Calculated properties

crystal & system & method & remark & q(E$_{F}$ = E$_{VBM}$), Si [e] & q at E$_{F}$ = E$_{CBM}$ of Si [e] \\
\hline
oxygen vacancy near the HfSiO$_{4}$/Si(001) interface & 7.1 Å into the amorphous HfSiO4 from interface 1, the upper (001) face of Si against HfSiO4, at a site bonded to 2 Hf + 1 Si & r2SCAN meta-GGA & one site in one model; shallow levels aren't counted; a nearby site is lower; a lower state of another sort isn't counted; a lower structure may be missing & 2 & 0.00 \\
vacant Si site near the boundary between Al$_{2}$O$_{3}$ and a Si(001) substrate & 8.6 Å into the Si from interface 1, the upper (001) face of Si against Al2O3, at a site bonded to 4 Si & HISS & one site in one model; shallow levels aren't counted; a nearby site is lower; a lower state of another sort isn't counted; the defect moves or rebonds away from this site & 1 & -1 \\
a Si vacancy near the interface of nitrided SiO2 on Si(110) & 8.4 Å into the Si from interface 1, at a site bonded to 4 Si & r2SCAN meta-GGA & one site in one model; shallow levels aren't counted & 0.00 & -2 \\
N vacancy complexed with added fluorine near the interface of a Si$_{3}$N$_{4}$ film with its Si(001) substrate & 3.7 Å into the amorphous Si3N4 from interface 1 & HISS & one site in one model; shallow levels aren't counted & 2 & 0.00 \\
interstitial H near the interface of Si4O5N2 on Si(001) & 1.3 Å into the Si from interface 1, bonded to 1 N at charge +1, bonded to 1 Si at charge -1 & TASK & one site in one model; shallow levels aren't counted; its depth differs with its charge & 1 & -1 \\